First-principles data

Within r²SCAN, HoNi₂B in #62 is found to have a minimum over directions of the r2SCAN phonon-limited resistivity ρ at 300 K of 82.67 μΩ cm, a resistivity anisotropy ρ_max/ρ_min (r2SCAN) of 1.86, an electron-phonon resistivity at 77 K in the Ziman approximation of 16.63 μΩ cm, a temperature coefficient of resistivity (TCR) due to electron-phonon scattering at 300 K, calculated with r2SCAN of 0.374 % per K, a τ_Drude (300 K, r2SCAN) of 5.0 fs and a r2SCAN plasma frequency of 3.03 eV.

HfGa2-type TiAl₂ was studied in r²SCAN, where its minimum over directions of the r2SCAN phonon-limited resistivity ρ at 300 K equals 14.23 μΩ cm, its resistivity anisotropy ρ_max/ρ_min (r2SCAN) equals 1.86, its phonon-limited resistivity at 77 K from the Ziman formula (r2SCAN) equals 1.33 μΩ cm, its temperature coefficient of resistivity (TCR) due to electron-phonon scattering at 300 K, calculated with r2SCAN equals 0.408 % per K, its τ_Drude (300 K, r2SCAN) equals 25.4 fs and its r2SCAN plasma frequency equals 3.39 eV.

Sc₄As₃Se in #65 was studied in r²SCAN, where its minimum over directions of the r2SCAN phonon-limited resistivity ρ at 300 K equals 16.33 μΩ cm, its resistivity anisotropy ρ_max/ρ_min (r2SCAN) equals 1.02, its phonon-limited resistivity at 77 K from the Ziman formula (r2SCAN) equals 1.69 μΩ cm, its temperature coefficient of resistivity (TCR) due to electron-phonon scattering at 300 K, calculated with r2SCAN equals 0.386 % per K, its τ_Drude (300 K, r2SCAN) equals 20.3 fs and its r2SCAN plasma frequency equals 3.83 eV.

Within r²SCAN, BaRhCd in Pnma is found to have a minimum over directions of the r2SCAN phonon-limited resistivity ρ at 300 K of 35.99 μΩ cm, a resistivity anisotropy ρ_max/ρ_min (r2SCAN) of 1.54, a phonon-limited resistivity at 77 K from the Ziman formula (r2SCAN) of 9.94 μΩ cm, a temperature coefficient of resistivity (TCR) due to electron-phonon scattering at 300 K, calculated with r2SCAN of 0.342 % per K, a Drude transport lifetime τ_tr at T = 300 K of 15.7 fs and a r2SCAN plasma frequency of 2.61 eV.

Within r²SCAN, Dy₄Ir₇Ge₆ in #229 is found to have a minimum over directions of the r2SCAN phonon-limited resistivity ρ at 300 K of 42.86 μΩ cm.

Within r²SCAN, Sc₂VCo₃ in #166 is found to have a minimum over directions of the r2SCAN phonon-limited resistivity ρ at 300 K of 13.71 μΩ cm.

Sc₈InS₄ in #87 was studied in r²SCAN, where its minimum over directions of the r2SCAN phonon-limited resistivity ρ at 300 K equals 30.56 μΩ cm, its resistivity anisotropy ρ_max/ρ_min (r2SCAN) equals 2.85, its phonon-limited resistivity at 77 K from the Ziman formula (r2SCAN) equals 7.96 μΩ cm, its temperature coefficient of resistivity (TCR) due to electron-phonon scattering at 300 K, calculated with r2SCAN equals 0.371 % per K, its τ_Drude (300 K, r2SCAN) equals 22.8 fs and its r2SCAN plasma frequency equals 2.00 eV.

NdCoSi₃ in #107 was studied in r²SCAN, where its minimum over directions of the r2SCAN phonon-limited resistivity ρ at 300 K equals 22.79 μΩ cm.

Within r²SCAN, Nb₅Se₂S₂ in #12 is found to have a minimum over directions of the r2SCAN phonon-limited resistivity ρ at 300 K of 89.13 μΩ cm.

Heusler ScNi₂Ga was studied in r²SCAN, where its minimum over directions of the r2SCAN phonon-limited resistivity ρ at 300 K equals 19.88 μΩ cm.

Within r²SCAN, Ti4BeN2 in Cmcm is found to have a minimum over directions of the r2SCAN phonon-limited resistivity ρ at 300 K of 21.64 μΩ cm.

SrRh₄Si₃ in #123 was studied in r²SCAN, where its minimum over directions of the r2SCAN phonon-limited resistivity ρ at 300 K equals 16.01 μΩ cm.

Within r²SCAN, ScRhH3 in Cmcm is found to have a minimum over directions of the r2SCAN phonon-limited resistivity ρ at 300 K of 2.87 μΩ cm.

Sc2AlSi2 in P4/mbm was studied in r²SCAN, where its minimum over directions of the r2SCAN phonon-limited resistivity ρ at 300 K equals 23.84 μΩ cm.